First-principles data

amorphous InGaZnO4 (a-InGaZnO4), Zn atom (neighbours O at 1.98, 1.99, 1.99 and 2.05 Å; nearest metal Zn at 3.00 Å; 2.2 Å from the defect) at an O vacancy (charge +2; the missing O was bonded to 1 In, 1 Ga and 2 Zn; nearest metals Ga at 2.0 Å, Zn at 2.1 Å, Zn at 2.2 Å, In at 2.4 Å and Ga at 3.5 Å) by r2SCAN meta-GGA (remark: not checked against measurements; a learned potential made the glass; without the cell's charged background, about 0.2 eV higher per unit of positive charge; with the core hole its sign may differ) => initial-state Zn 1s binding energy relative to the average for zinc in the defect-free film 0.86 eV, initial-state contribution to the Zn 1s binding energy shift, referenced to the same atom with no defect present 0.72 eV